First-principles data

monoclinic AgCd₂AlSe₄ (#8) | mTASK | calculated smallest direct gap 1.849 eV